Calculated properties

SrPt3Al2 (P6/mmm), neutral Pt vacancy, Pt-rich; r2SCAN meta-GGA; defect formation enthalpy ΔH$_{f}$ 2.54 eV
C14H20Br3IN2 (C2/c), neutral H vacancy, site 8f at 0.08 0.14 0.57, H-rich; r2SCAN+rVV10; defect formation enthalpy ΔH$_{f}$ 1.71 eV
NiCu7 (Fm-3m), neutral Cu vacancy, site 4b at 0.5 0.5 0.5, Cu-rich; r2SCAN meta-GGA; defect formation enthalpy ΔH$_{f}$ 1.16 eV
Ca2Ga2O5 (Ima2), neutral Ca vacancy, Ca-rich; r2SCAN meta-GGA; defect formation enthalpy ΔH$_{f}$ 8.70 eV
Bi2In4S9 (P21/m), neutral In vacancy, site 2e at 0.14 0.25 0.68, In-rich; r2SCAN+rVV10; defect formation enthalpy ΔH$_{f}$ 4.23 eV
Sc$_{4}$Ba$_{3}$O$_{9}$ (R$\bar{3}$m), neutral Sc vacancy defect, site 6c at 0 0 0.16, Sc-rich; r2SCAN meta-GGA; defect formation enthalpy ΔH$_{f}$ 12.52 eV
Zr$_{4}$HfN (C2/c), neutral Hf vacancy defect, Hf-rich; r2SCAN meta-GGA; defect formation enthalpy ΔH$_{f}$ 2.79 eV
Al$_{3}$Fe$_{2}$Mn (Pmmm), neutral Al vacancy defect, site 2t at 0.5 0.5 0.17, Al-rich; r2SCAN meta-GGA; defect formation enthalpy ΔH$_{f}$ 2.49 eV
WAl5 (P6322), neutral Al vacancy, site 6g at 0.66 0 0, Al-rich; r2SCAN meta-GGA; defect formation enthalpy ΔH$_{f}$ 1.81 eV
Ti$_{3}$ZrN$_{4}$ (Pm$\bar{3}$m), neutral N vacancy defect, site 1b at 0.5 0.5 0.5, N-rich; r2SCAN meta-GGA; defect formation enthalpy ΔH$_{f}$ 2.80 eV
SnGe$_{2}$Si (I$\bar{4}$2d), neutral Si vacancy defect, Si-rich; r2SCAN meta-GGA; defect formation enthalpy ΔH$_{f}$ 2.74 eV
AgErBaS$_{3}$ (C2/m), neutral S vacancy defect, site 2d at 0 0.5 0.5, S-rich; r2SCAN meta-GGA; defect formation enthalpy ΔH$_{f}$ 2.45 eV
VOF$_{3}$ (P2$_{1}$/c), neutral vanadium vacancy defect, V-rich; r2SCAN+rVV10; defect formation enthalpy ΔH$_{f}$ 14.86 eV
SnSb$_{2}$Te$_{4}$ (R$\bar{3}$m), neutral Te vacancy defect, site 6c at 0 0 0.13, Te-rich; r2SCAN+rVV10; defect formation enthalpy ΔH$_{f}$ 1.69 eV
delafossite AlAgO$_{2}$ (R$\bar{3}$m), neutral O vacancy defect, O-rich; r2SCAN meta-GGA; defect formation enthalpy ΔH$_{f}$ 5.01 eV
Co$_{2}$Sc$_{3}$Ge$_{3}$ (Cmcm), neutral Ge vacancy defect, site 8f at 0 0.12 0.04, Ge-rich; r2SCAN meta-GGA; defect formation enthalpy ΔH$_{f}$ 2.83 eV